the gas-phase reaction SiCl3OH + H2O → SiCl2(OH)2 + HCl was studied in transition-state theory with Eckart tunneling on PBE0-D3(BJ)//ωB97X-D3(BJ) (remark: the same calculation in ωB97M-V missed its lab check on rates; part of the path wasn't followed, so the barrier may be higher), where its log₁₀ of the second-order rate constant (cm³ molecule⁻¹ s⁻¹) in the infinite-pressure limit at 100 °C equals -23.5, its log₁₀ of the second-order rate constant (cm³ molecule⁻¹ s⁻¹) in the infinite-pressure limit at 200 °C equals -21.5, its log₁₀ of the second-order rate constant (cm³ molecule⁻¹ s⁻¹) in the infinite-pressure limit at 300 °C equals -20.2 and its log₁₀ of the second-order rate constant (cm³ molecule⁻¹ s⁻¹) in the infinite-pressure limit at 400 °C equals -19.3.
The reaction Hf* + 4 Cl* + CH3COOH(g) → Hf vacancy + HfCl3(CH3COO)(g) + HCl(g) at a top Hf atom (originally bonded to 4 O and 3 Cl) on chlorinated monoclinic HfO2(-111), with 9.2 Cl per nm² (1.31 nm² cell) was studied in ωB97M-V//r²SCAN+rVV10 (remark: r2SCAN+rVV10 missed its lab check on which materials etch; includes the strain of a crowded layer; may include a rearrangement of the surface), where its overall reaction energy, normalised to the number of atoms removed equals 1.69 eV.
A vacancy of Y in cubic Y2O3 (Ia-3) (on the Y site with 6 O neighbours at a mean 2.28 Å, net spin 1 μB at charge -2 and 0 μB at charge -3) was studied in DD-r²SCAN (remark: one charge is never the lowest (negative U); such values missed their lab check), where its Franck–Condon relaxation energy in charge state -2 after a vertical transition from charge state -3 equals 1.32 eV, its Huang-Rhys parameter for charge state -2, from the relaxed geometry of charge state -3 equals 34, its ħΩ (charge -2, -2/-3 configuration coordinate) equals 34 meV, its Franck–Condon relaxation energy in charge state -3 after a vertical transition from charge state -2 equals 1.43 eV, its Huang-Rhys parameter for charge state -3, from the relaxed geometry of charge state -2 equals 34 and its ħΩ (charge -3, -2/-3 configuration coordinate) equals 37 meV.
gaseous SiFCl (name: chlorofluorosilylene) was studied in binary-encounter-Bethe (BEB) theory on G0W0 levels//ωB97X-D3(BJ) (remark: this method missed its lab check), where its maximum total electron ionization cross section σ_max equals 7.40 Å².
An O atom (bonded to 3 Ga and 1 Zn; to 2 Ga and 1 Zn without the defect; 3.84 Å from the defect) at interstitial H (charge +1; as a hydroxyl; nearest metals Ga at 2.5 Å, Ga at 2.5 Å, Zn at 2.9 Å, In at 3.0 Å and In at 4.0 Å) in amorphous indium gallium zinc oxide with an atomic ratio of In:Ga:Zn = 1:2:1 was studied in LAK on r²SCAN geometries (remark: such values missed their lab check; a learned potential made the glass; includes a lasting rearrangement of the glass), where its ¹⁷O NMR quadrupolar coupling parameter C_Q equals 5.30 MHz.
The etch reaction CoO(s) + 2 HCl(g) + 2 PMe3(g) → CoCl2(PMe3)2(g) + H2O(g) of CoO (bulk) (Fm-3m) was studied in rev-vdW-DF2//r²SCAN+rVV10 (remark: only r2SCAN+rVV10 has a lab check's verdict; another spin state is close in energy), where its overall reaction energy, normalised to the number of atoms removed equals -2.40 eV.
Within hybrid DFT (HSE06), Cr_{Ti} in rutile titania (P42/mnm, No. 136) (charge -1, spin 3/2, about D2h symmetry, nucleus: Ti with 6 O at 1.93 to 2.02 Å, 3.54 Å from the atom with the most spin, mean of 4 alike) (remark: not checked against measurements) is found to have an e²qQ/h of ⁴⁷Ti of -15.8 MHz and an EFG asymmetry (Vxx − Vyy)/Vzz of 0.05.
An O atom (bonded to 2 In and 1 Ga; 2.50 Å from the defect) at an O vacancy holding one H (charge -1; as H on metal; the missing O was bonded to 2 In and 1 Ga; nearest metals Ga at 1.9 Å, In at 2.1 Å, In at 2.3 Å, In at 3.2 Å and Ga at 3.3 Å) in In-Ga-O in the amorphous phase (In:Ga at. ratio 2:1) was studied in DFT (r2SCAN) (remark: such values missed their lab check; a learned potential made the glass; metals trap two of the electrons, and in HSE06 such forms are almost never as stable as charge +1; the sign means little, as η is near 1), where its ¹⁷O NMR quadrupolar coupling parameter C_Q equals 3.16 MHz and its electric-field-gradient (EFG) asymmetry η equals 0.98.
A Zn atom (bonded to 4 O; 3.91 Å from the defect) at interstitial H (charge +1; as a hydroxyl; nearest metals Zn at 2.3 Å, Zn at 2.4 Å, Zn at 2.4 Å, Ga at 2.6 Å and Zn at 3.1 Å) in Ga-Zn-O in the amorphous phase (Ga:Zn at. ratio 1:5) was studied in DFT (r2SCAN) (remark: such values missed their lab check; a learned potential made the glass; includes a lasting rearrangement of the glass), where its ⁶⁷Zn quadrupole coupling C_Q (eQV_zz/h) equals -36.3 MHz and its electric-field-gradient (EFG) asymmetry η equals 0.53.
An In atom (bonded to 6 O at 1.99 to 2.46 Å; 3.6 Å from the defect's centre; 6.6 Å into the amorphous In3GaZn2O8 from the other interface) at an O vacancy (charge +2; 6.8 Å into the amorphous In3GaZn2O8 from the interface) in a stack of a-Al2O3 on a-In3GaZn2O8 was studied in PBEsol ΔSCF on HSE06 geometries (remark: atoms' shifts narrowly missed their lab check; one small model of the interface; includes a wider rearrangement of the stack; an unsure alignment), where its defect-induced shift in the In 3d binding energy of the same atom equals 0.13 eV, its ΔEB^initial(In 3d) vs. the same atom without the defect equals 0.14 eV and its core-hole screening contribution to the In 3d shift with respect to the same atom in the absence of the defect equals -0.01 eV.
A B_{N}-N_{B} pair in h-boron nitride (at the measured lattice, charge -1, spin 1/2, about C1 symmetry, nucleus: B with 2 N at 1.44 to 1.49 Å and 1 B at 1.60 Å, with the most spin) was studied in hybrid DFT (HSE06) (remark: this charge is never the stable one), where its ¹¹B quadrupolar coupling constant CQ equals 2.74 MHz, its EFG asymmetry (Vxx − Vyy)/Vzz equals 0.79, its spin-up minus spin-down electron count in the atom's Voronoi cell equals 0.294 electrons, its PAW-sphere s spin population of the atom equals 0.007 electrons and its site-projected net spin of p character (PAW sphere) equals 0.140 electrons.
A Mg_{Al}-H_{i} pair in theta-aluminum oxide (charge 0, C1 symmetry, local vibrational mode: the highest of 2, mainly a stretch of O-H) was studied in DFT (r2SCAN) (remark: rough, as the stretch pulls hard on its neighbours), where its H→D isotope shift of the defect's harmonic vibrational frequency equals -896.7 cm-1, its harmonic H/D frequency ratio with the defect's H replaced by D equals 1.374 and its harmonic wavenumber shift Δν for ¹⁸O-for-¹⁶O substitution at one oxygen atom 0.99 Å from the defect's hydrogen equals -10.6 cm-1.
Within rev-vdW-DF2//r²SCAN+rVV10, the reaction O(g) → O(surface) on initially bare Si0.5Ge0.5(100), with buckled dimers (p(2×2)), after adsorbing 19.6 O per nm² (1.23 nm² cell) (remark: r2SCAN+rVV10 missed its lab check on metals; a rebuilt layer, which a real surface needn't reach; one random arrangement of the alloy) is found to have a cumulative average reaction energy up to this coverage, starting from zero of -6.98 eV.
Mo(acac)3 adsorbed on Mo(110) precovered with 9.1 O per nm² (1.75 nm² cell, acac: acetylacetonate) was studied in rev-vdW-DF2, where its q_Bader(ads) equals -1.15 e, its ΔWF on adsorption equals -1.68 eV and its highest harmonic vibrational frequency of the adsorbate equals 3116 cm-1.
Within RPBE//rev-vdW-DF2, CH3* on Al/Ni-terminated NiAl(110) precovered with 3.2 Al(CH3)/nm² (0.94 nm² cell) (remark: the same calculation in rev-vdW-DF2 missed its lab check on clean surfaces) is found to have an adsorbate binding energy (negative = attractive) of -1.14 eV and an E_ads − E_ads(clean surface), positive if weaker of -0.02 eV.
A Zn atom (neighbours O at 1.98, 2.00, 2.08 and 2.14 Å; H at 1.87 Å; nearest metal In at 2.92 Å; 1.86 Å from the defect) at interstitial H (charge -1; as H on metal; nearest metals Zn at 1.9 Å, In at 1.9 Å, Zn at 2.1 Å, Zn at 2.2 Å and In at 3.4 Å) in amorphous indium gallium zinc oxide with an atomic ratio of In:Ga:Zn = 2:1:3 was studied in r²SCAN ΔSCF (remark: not checked against measurements; a learned potential made the glass; usually not the lowest form at this charge; includes a lasting rearrangement of the glass; without the cell's charged background, about 0.2 eV higher per unit of positive charge), where its Zn 2p core-level binding energy shift relative to the Zn average in the defect-free film equals 0.03 eV.
Within r²SCAN+rVV10 on r²SCAN geometries, (0001) cleavage of molybdenum monocarbide (MoC) (P-6m2, No. 187) (WC-type structure, with a stepped cut in a cell of 5.82 × 5.82 Å at 60°) (remark: not checked against measurements) is found to have a relaxed work of separation W_sep for the lowest-energy structure found with r2SCAN (both surfaces combined) of 7.50 J m-2.
Within r²SCAN ΔSCF on r²SCAN+rVV10 geometries, a C atom (bonded to 3 H and C; one of 2 alike) of intact adsorbed AlMe2(OiPr) on bare GaN(10-10) (coverage 1.01 per nm²) (remark: its lab check passed, but had no case like this; at best metastable, as a reacted form is lower) is found to have an EB(C 1s) (adsorbate-free surface E_vac = 0, calibrated to one experimental line) of 289.50 eV.
the elementary step ZnCl2* + * → ZnCl* + Cl* on W(110) was studied in harmonic transition-state theory on RPBE//rev-vdW-DF2 (remark: no saddle was found on the path), where its log10 of the reaction probability per gas-surface collision at 300 °C equals 0.0.
The etch step (*N)2(*NH)Si(NH2) + HF(g) → (*N)(*NH)SiF(NH2) + *NH (HF breaking the Si-N back bond (to *N)) on NH2/NH-terminated a-Si3N4 (4.3 NH2 nm⁻², 4.3 NH nm⁻²) (at the Si that starts bonded to N at 1.71, N at 1.71, N at 1.81 and N at 1.85 Å, whose 1.85 Å bond breaks, 1.16 nm² cell) was studied in rev-vdW-DF2//r²SCAN+rVV10 (remark: not checked against measurements; its edge-sharing tetrahedra may be unusually reactive; one patch of a glass that a learned potential made; one site of one small amorphous model; the surface is metastable, as it has a lower form), where its product energy relative to the separated reactants equals -1.92 eV.
the gas-phase reaction GeH4 + CH3CH(CH3)OH → GeH3OCH(CH3)2 + H2 was studied in r²SCAN-D4//ωB97X-D3(BJ) (remark: the same calculation in ωB97M-V missed its lab check on activation energies), where its enthalpy barrier at 298 K with respect to the free reactants on the singlet potential energy surface equals 159.7 kJ mol⁻¹.
Within r²SCAN+rVV10, antipolar orthorhombic (Pbca) HfO2 with Al on 6.25% of the cation sites and Nb on 6.25% of the cation sites (clamped to the polar phase's (001) plane at +2% biaxial strain, in its own lowest orientation, one quasi-random Hf28Al2Nb2O64 cell) is found to have a unit-cell volume per cation site of 33.08 Å3 and a σin-plane, mean (+ tensile, − compressive) of 8.0 GPa.
The ligand transfer F* + CCl4 → Cl* + CFCl3, which hands Cl to a top Sc atom (originally bonded to 5 F) on ScF3(100) at its fivefold site (1.62 nm² cell) was studied in HSE06-D3(BJ)//r²SCAN+rVV10 (remark: not checked against measurements), where its reactant adsorption energy before reaction (negative means binding) equals -0.65 eV, its ΔEr from isolated reactants to desorbed products equals -0.14 eV, its energy change from the separated reactants to the products as adsorbed, desorption not included equals -0.35 eV and its reaction energy of the product desorption step equals 0.21 eV.
a periodic (111) heterostructure of alternating SrTiO3 and BaZrO3 perovskite layers (2 and 2 cation planes in turn, stress-free, space group P1, pseudocubic axes a ≤ b ≤ c) was studied in DFT-LDA (remark: the same calculation in PBEsol on the r2SCAN+rVV10 structure missed its lab check), where its a-axis high-frequency permittivity ε∞ equals 5.53, its ion-clamped dielectric constant along b equals 5.54 and its ε^∞_cc equals 5.59.
The band of the bend of OH bonded to two Zr (the 3rd highest in wavenumber of 4 such; 3 modes per cell) at the reacting site after the step O-H* + MoO2Cl2 → O-MoO2Cl* + HCl on hydroxylated monoclinic ZrO2(001), with 7.5 bridging OH per nm² (1.1 nm² cell) was studied in r²SCAN+rVV10 (remark: such values missed their lab check in r2SCAN+rVV10; the product may have lower forms), where its intensity-weighted average harmonic wavenumber equals 731 cm-1 and its harmonic wavenumber after deuteration (H → D) equals 556 cm-1.
Within DFT (r2SCAN), a vacant Ga site holding 2 added H near the interface between amorphous Al2O3 and the amorphous InGaZnO4 beneath it (2.2 Å into the amorphous InGaZnO4 from interface 1) (remark: one site in one model; an unsure charge correction; the passivant doesn't stay bonded at the defect; includes a wider rearrangement of the stack; not checked against measurements) is found to have an E_bind(2 H) referenced to free atoms, positive for binding, q = -1 for both initial and final states of 8.95 eV, an E_bind(2 H) referenced to free atoms, positive for binding, at EF = midgap of a-InGaZnO4 of 8.95 eV and a passivation energy gain relative to 2 free H atoms (positive = bound), for the Fermi level at EC in a-InGaZnO4 of 7.89 eV.
Within r²SCAN+rVV10, the short-circuited Mo(110)/Pca2_1-ZrO2(001)/Mo(110) heterostructure (8 cation planes thick, bcc Mo strained to fit the film, abrupt single-domain model, polarization counted from cubic fluorite, with 1 O added for each outermost cation at its top interface, polarized toward the top interface, planes counted from the interface that the polarization points away from) (remark: not checked against measurements) is found to have an average Bader charge of the cations in cation plane 1 of 2.45 e, an average Bader charge of the cations in cation plane 2 of 2.68 e, an average Bader charge of the cations in cation plane 3 of 2.68 e, an average Bader charge of the cations in cation plane 4 of 2.68 e, an average Bader charge of the cations in cation plane 5 of 2.68 e and an average Bader charge of the cations in cation plane 6 of 2.68 e.
Within detailed balance with unit sticking on rev-vdW-DF2, N(CH3)3 adsorbed on Al-terminated D023-ZrAl3(110) (remark: this method missed its lab check on binding energies) is found to have a log10(kd/s⁻¹) for desorption at 200 °C of 5.4, a log10(kd/s⁻¹) for desorption at 300 °C of 7.3 and a log10(kd/s⁻¹) for desorption at 400 °C of 8.6.
Within DFT (r2SCAN), an O vacancy near the interface of SiO2 on Si0.75Ge0.25(001) strained to Si (2.0 Å into the amorphous SiO2 from interface 1, total charge 0, reaction: Si-Si + HF → Si-F + H-Si) (remark: one path at one site in one model; may include a change elsewhere in the stack; not checked against measurements) is found to have an energy of the reaction-path starting point relative to the neutral site and HF at infinite separation of -0.21 eV, a transition-state energy relative to the isolated neutral site and gas-phase HF of 0.84 eV and an EFS relative to neutral site + HF(g) of -1.70 eV.
An In atom (with a share of the trapped electrons; neighbours O at 2.15, 2.20, 2.22, 2.32 and 2.48 Å; nearest metal In at 2.82 Å; 3.98 Å from the defect) at interstitial H (charge -1; as a hydroxyl; nearest metals In at 2.5 Å, In at 2.6 Å, In at 2.7 Å, In at 2.8 Å and In at 2.9 Å) in am-In2O3 was studied in HSE06 on r²SCAN geometries (remark: such values missed their lab check, which had only other elements; a learned potential made the glass; it may ionize in a larger cell; metals trap two of the electrons, and in HSE06 such forms are almost never as stable as charge +1; includes a lasting rearrangement of the glass), where its ¹¹⁵In nuclear quadrupole coupling constant (C_Q) equals 311 MHz and its electric-field-gradient (EFG) asymmetry η equals 0.76.
Within optB88-vdW//rev-vdW-DF2, CO2 on nickel-terminated δ-Ni2Si(100) (axes b < a < c) with a pre-existing CO coverage of 5.7 per nm² (1.05 nm² cell) (remark: the same calculation in rev-vdW-DF2 missed its lab check on clean surfaces) is found to have an adsorbate binding energy (negative = attractive) of -0.35 eV.
Within HISS, a near-interface N vacancy complexed with 2 H atoms at Al2SiO5/GaN(0001) (1.5 Å into the GaN from interface 1, the Ga face, (0001), of GaN against Al2SiO5) (remark: one site in one model; shallow levels aren't counted; the passivant doesn't stay bonded at the defect; the defect moves or rebonds away from this site; includes a wider rearrangement of the stack; its depth differs with its charge) is found to have a thermodynamically stable charge state for EF at the GaN valence band maximum of 5 e and a thermodynamically stable charge state at EF = E_CBM in GaN of -1 e.